Relaxed structures from a DFT study of NH3 adsorbed on Al/Ni-terminated NiAl(110) precovered with 6.4 NH per nm²

They can include metastable forms and reference structures, such as a clean host or a free molecule. Learned potentials proposed many of the starting structures, and made any amorphous part.

A slab (Al32H9N7Ni32), relaxed in rev-vdW-DF2 with the first 32 atoms held:
80
Lattice="9.9787 0 0 -3.3262 9.408 0 0 0 22.5" pbc="T T F"
Ni 0 0 6
Al 2.495 0 6
Ni 4.989 0 6
Al 7.484 0 6
Al -0.832 2.352 6
Ni 1.663 2.352 6
Al 4.158 2.352 6
Ni 6.652 2.352 6
Ni -1.663 4.704 6
Al 0.832 4.704 6
Ni 3.326 4.704 6
Al 5.821 4.704 6
Al -2.495 7.056 6
Ni 0 7.056 6
Al 2.495 7.056 6
Ni 4.989 7.056 6
Al 0.832 1.176 8.037
Ni 3.326 1.176 8.037
Al 5.821 1.176 8.037
Ni 8.316 1.176 8.037
Ni 0 3.528 8.037
Al 2.495 3.528 8.037
Ni 4.989 3.528 8.037
Al 7.484 3.528 8.037
Al -0.832 5.88 8.037
Ni 1.663 5.88 8.037
Al 4.158 5.88 8.037
Ni 6.653 5.88 8.037
Ni -1.663 8.232 8.037
Al 0.832 8.232 8.037
Ni 3.326 8.232 8.037
Al 5.821 8.232 8.037
Al 7.474 0.009 10.001
Al 9.146 2.345 10.019
Al 0.855 4.693 10.001
Al 5.846 4.714 9.985
Al -2.472 7.059 10.022
Al -0.854 9.366 9.969
Ni 9.945 0.041 10.087
Ni 1.698 2.315 10.107
Al 4.178 2.328 10.05
Ni 6.602 2.331 10.124
Ni -1.608 4.672 10.087
Ni 3.314 4.672 10.146
Al 2.513 7.046 10.078
Ni 0.029 7.073 10.128
Ni 5.003 7.079 10.098
Ni 1.696 9.392 10.134
Ni 3.243 0.937 11.863
Ni 8.348 1.132 11.884
Ni -0.051 3.578 11.885
Ni 1.808 5.689 11.935
Ni 6.681 5.863 11.92
Ni -1.556 8.171 11.938
Ni 3.5 8.22 11.941
Ni 5.097 3.774 11.95
Al -0.839 5.842 12.227
Al 5.896 8.212 12.196
Al 2.653 3.353 12.294
Al 7.51 3.603 12.268
Al 4.215 5.945 12.345
Al 0.833 1.2 12.373
Al 0.919 8.114 12.446
Al 5.742 1.295 12.595
N 4.164 2.322 13.063
N 7.328 2.053 13.294
N 1.124 2.833 13.285
N 0.578 6.455 13.302
N -2.767 9 13.3
N 2.325 8.976 13.335
H 4.045 2.309 14.087
H 7.705 1.872 14.229
H 0.878 3.063 14.251
H 0.685 6.257 14.301
H -2.527 8.796 14.274
H 2.612 8.795 14.302
N 4.113 5.941 14.469
H 4.6 5.103 14.808
H 3.138 5.924 14.789
H 4.58 6.766 14.862

A slab (Al32H9N7Ni32), relaxed in rev-vdW-DF2 with the first 32 atoms held:
80
Lattice="9.9787 0 0 -3.3262 9.408 0 0 0 22.5" pbc="T T F"
Ni 0 0 6
Al 2.495 0 6
Ni 4.989 0 6
Al 7.484 0 6
Al -0.832 2.352 6
Ni 1.663 2.352 6
Al 4.158 2.352 6
Ni 6.652 2.352 6
Ni -1.663 4.704 6
Al 0.832 4.704 6
Ni 3.326 4.704 6
Al 5.821 4.704 6
Al -2.495 7.056 6
Ni 0 7.056 6
Al 2.495 7.056 6
Ni 4.989 7.056 6
Al 0.832 1.176 8.037
Ni 3.326 1.176 8.037
Al 5.821 1.176 8.037
Ni 8.316 1.176 8.037
Ni 0 3.528 8.037
Al 2.495 3.528 8.037
Ni 4.989 3.528 8.037
Al 7.484 3.528 8.037
Al -0.832 5.88 8.037
Ni 1.663 5.88 8.037
Al 4.158 5.88 8.037
Ni 6.653 5.88 8.037
Ni -1.663 8.232 8.037
Al 0.832 8.232 8.037
Ni 3.326 8.232 8.037
Al 5.821 8.232 8.037
Al 4.162 2.354 10.02
Al 9.143 2.35 10.016
Al 0.842 4.672 10.043
Al 5.843 4.678 9.963
Al -2.482 7.047 10.03
Al 2.511 7.061 10.01
Ni 0.042 0.019 10.111
Ni 5.018 0.042 10.1
Ni 6.671 2.31 10.054
Ni 1.648 2.351 10.12
Ni 3.347 4.675 10.094
Ni 8.31 4.687 10.054
Ni 0.03 7.017 10.136
Ni 4.982 7.038 10.084
Al -0.804 9.396 10.088
Al 4.194 9.4 10.055
Ni 5.137 3.529 11.847
Ni 8.482 1.148 11.92
Ni 3.53 1.188 11.947
Ni 0.049 3.406 11.916
Ni 6.643 5.734 11.873
Ni 1.663 5.917 11.897
Ni 3.484 8.108 11.943
Ni -1.554 8.041 11.989
Al -0.79 5.805 12.203
Al 5.873 8.118 12.2
Al 0.849 8.185 12.203
Al 2.582 3.558 12.335
Al 4.273 5.812 12.27
Al 0.942 1.087 12.409
Al 5.941 1.137 12.393
Al 7.358 3.714 13.152
N 2.328 1.984 13.304
N 2.837 5.16 13.308
N -2.784 8.873 13.305
N 2.225 8.889 13.255
N 7.364 1.867 13.375
N -0.879 4.367 13.394
H 2.397 8.711 14.249
H 7.648 1.429 14.261
H 2.603 1.838 14.281
H -0.346 4.312 14.268
H 2.6 5.363 14.283
H -2.619 8.679 14.296
H 5.514 4.012 14.954
N 6.499 4.304 14.971
H 6.499 5.332 14.969
H 6.93 3.971 15.843

A slab (Al32H9N7Ni32), relaxed in rev-vdW-DF2 with the first 32 atoms held:
80
Lattice="9.9787 0 0 -3.3262 9.408 0 0 0 22.5" pbc="T T F"
Ni 0 0 6
Al 2.495 0 6
Ni 4.989 0 6
Al 7.484 0 6
Al -0.832 2.352 6
Ni 1.663 2.352 6
Al 4.158 2.352 6
Ni 6.652 2.352 6
Ni -1.663 4.704 6
Al 0.832 4.704 6
Ni 3.326 4.704 6
Al 5.821 4.704 6
Al -2.495 7.056 6
Ni 0 7.056 6
Al 2.495 7.056 6
Ni 4.989 7.056 6
Al 0.832 1.176 8.037
Ni 3.326 1.176 8.037
Al 5.821 1.176 8.037
Ni 8.316 1.176 8.037
Ni 0 3.528 8.037
Al 2.495 3.528 8.037
Ni 4.989 3.528 8.037
Al 7.484 3.528 8.037
Al -0.832 5.88 8.037
Ni 1.663 5.88 8.037
Al 4.158 5.88 8.037
Ni 6.653 5.88 8.037
Ni -1.663 8.232 8.037
Al 0.832 8.232 8.037
Ni 3.326 8.232 8.037
Al 5.821 8.232 8.037
Al 4.154 2.337 9.963
Ni 6.676 2.308 10.049
Al 0.837 4.67 10.044
Al 5.829 4.713 9.999
Al -2.482 7.037 10.047
Al 2.522 7.041 10.031
Al -0.804 9.404 10.047
Al 4.2 9.4 10.044
Ni 5.021 0.041 10.082
Al -0.797 2.335 10.05
Ni 1.66 2.359 10.127
Ni 8.299 4.638 10.089
Ni 3.342 4.672 10.118
Ni 0.057 7.062 10.088
Ni 4.999 7.056 10.136
Ni -3.291 9.402 10.126
Ni 5.037 3.439 11.776
Ni 8.482 1.099 11.95
Ni 3.521 1.177 11.897
Ni 1.58 5.905 11.941
Ni 3.449 8.169 11.9
Ni -0.018 3.522 12.014
Ni 6.788 5.694 11.967
Ni -1.493 8.122 11.95
Al -0.805 5.854 12.067
Al 7.493 3.459 12.166
Al 0.874 8.2 12.201
Al 0.992 1.129 12.338
Al 2.601 3.539 12.336
Al 4.187 5.777 12.331
Al 5.921 1.133 12.401
Al 5.886 8.111 12.393
N 2.375 1.97 13.31
N 7.334 1.992 13.317
N 2.741 5.121 13.329
N 5.586 6.498 13.311
N 2.225 8.91 13.28
N -2.688 8.963 13.277
N 0.026 3.588 14.104
H 2.759 1.725 14.227
H 7.548 1.792 14.298
H 2.592 5.303 14.325
H 5.788 6.315 14.297
H 2.453 8.685 14.252
H -2.452 8.81 14.263
H 0.79 2.971 14.409
H 0.225 4.535 14.443
H -0.854 3.27 14.519

A slab (Al32H9N7Ni32), relaxed in rev-vdW-DF2 with the first 32 atoms held:
80
Lattice="9.9787 0 0 -3.3262 9.408 0 0 0 22.5" pbc="T T F"
Ni 0 0 6
Al 2.495 0 6
Ni 4.989 0 6
Al 7.484 0 6
Al -0.832 2.352 6
Ni 1.663 2.352 6
Al 4.158 2.352 6
Ni 6.652 2.352 6
Ni -1.663 4.704 6
Al 0.832 4.704 6
Ni 3.326 4.704 6
Al 5.821 4.704 6
Al -2.495 7.056 6
Ni 0 7.056 6
Al 2.495 7.056 6
Ni 4.989 7.056 6
Al 0.832 1.176 8.037
Ni 3.326 1.176 8.037
Al 5.821 1.176 8.037
Ni 8.316 1.176 8.037
Ni 0 3.528 8.037
Al 2.495 3.528 8.037
Ni 4.989 3.528 8.037
Al 7.484 3.528 8.037
Al -0.832 5.88 8.037
Ni 1.663 5.88 8.037
Al 4.158 5.88 8.037
Ni 6.653 5.88 8.037
Ni -1.663 8.232 8.037
Al 0.832 8.232 8.037
Ni 3.326 8.232 8.037
Al 5.821 8.232 8.037
Al 7.478 0.021 9.967
Al 4.144 2.357 10.033
Al 9.131 2.351 9.998
Al 0.815 4.702 10.05
Al -2.491 7.053 10.01
Al 2.486 7.076 10.035
Al -0.827 9.406 10.006
Ni 5.018 0.006 10.103
Ni 9.953 0.029 10.069
Ni 1.665 2.294 10.091
Ni 6.602 2.379 10.109
Ni 3.308 4.73 10.135
Al 5.813 4.709 10.053
Ni 8.315 4.675 10.14
Ni 5.026 7.064 10.085
Ni -0.032 7.082 10.157
Ni 8.232 1.187 11.839
Ni 3.242 1.196 11.893
Ni -0.15 3.49 11.909
Ni 4.827 3.612 11.95
Ni 1.797 5.841 11.934
Ni 6.534 6.012 11.921
Ni -1.635 8.222 11.868
Ni 3.41 8.321 11.869
Al 2.44 3.522 12.202
Al 5.764 8.309 12.246
Al -0.799 5.904 12.342
Al 4.154 5.95 12.322
Al 0.852 8.166 12.337
Al 0.761 1.177 12.351
Al 7.425 3.593 12.431
Al 5.821 1.156 12.483
N 4.339 0.334 13.288
N 1.098 2.777 13.292
N 5.99 2.813 13.332
N 7.729 5.244 13.299
N 0.631 6.592 13.339
N -2.792 8.972 13.29
H 4.023 0.499 14.248
H 0.853 2.951 14.27
H 5.752 2.966 14.316
H 7.575 5.413 14.298
H 0.813 6.461 14.338
H -2.539 8.767 14.26
N 4.118 6.014 14.443
H 3.777 6.94 14.732
H 3.5 5.293 14.833
H 5.063 5.882 14.819

A slab (Al32H9N7Ni32), relaxed in rev-vdW-DF2 with the first 32 atoms held:
80
Lattice="9.9787 0 0 -3.3262 9.408 0 0 0 22.5" pbc="T T F"
Ni 0 0 6
Al 2.495 0 6
Ni 4.989 0 6
Al 7.484 0 6
Al -0.832 2.352 6
Ni 1.663 2.352 6
Al 4.158 2.352 6
Ni 6.652 2.352 6
Ni -1.663 4.704 6
Al 0.832 4.704 6
Ni 3.326 4.704 6
Al 5.821 4.704 6
Al -2.495 7.056 6
Ni 0 7.056 6
Al 2.495 7.056 6
Ni 4.989 7.056 6
Al 0.832 1.176 8.037
Ni 3.326 1.176 8.037
Al 5.821 1.176 8.037
Ni 8.316 1.176 8.037
Ni 0 3.528 8.037
Al 2.495 3.528 8.037
Ni 4.989 3.528 8.037
Al 7.484 3.528 8.037
Al -0.832 5.88 8.037
Ni 1.663 5.88 8.037
Al 4.158 5.88 8.037
Ni 6.653 5.88 8.037
Ni -1.663 8.232 8.037
Al 0.832 8.232 8.037
Ni 3.326 8.232 8.037
Al 5.821 8.232 8.037
Al -0.809 2.333 10.008
Al 0.84 4.689 10.009
Al 5.817 4.652 10.032
Al -2.476 7.036 10.021
Al 2.511 7.062 9.998
Al 4.19 9.391 10.026
Ni 5.019 0.047 10.107
Ni 6.681 2.333 10.104
Ni 1.676 2.367 10.112
Al 4.192 2.371 10.058
Ni 3.346 4.668 10.1
Ni 8.294 4.662 10.076
Ni 0.03 7.026 10.123
Ni 4.983 7.029 10.066
Ni -3.279 9.406 10.094
Al -0.801 9.402 10.071
Ni 8.497 1.085 11.88
Ni 3.514 1.154 11.942
Ni 0.103 3.437 11.877
Ni 6.664 5.794 11.88
Ni 1.651 5.916 11.869
Ni 3.487 8.107 11.918
Ni 5.117 3.482 12.024
Ni -1.56 8.071 11.975
Al 4.247 5.835 12.208
Al -0.761 5.86 12.21
Al 5.875 8.11 12.205
Al 0.85 8.178 12.206
Al 2.537 3.566 12.338
Al 5.956 1.04 12.355
Al 0.947 1.098 12.373
Al 7.609 3.491 12.379
N 7.357 1.865 13.285
N 2.33 1.977 13.307
N -0.971 4.368 13.287
N 2.828 5.184 13.279
N 2.229 8.84 13.276
N -2.795 8.905 13.295
N 5.038 3.466 14.132
H 7.75 1.599 14.194
H 2.574 5.439 14.237
H 2.509 1.75 14.291
H -0.665 4.211 14.25
H 2.428 8.649 14.261
H -2.631 8.71 14.286
H 5.824 2.899 14.473
H 4.16 3.062 14.474
H 5.12 4.412 14.515
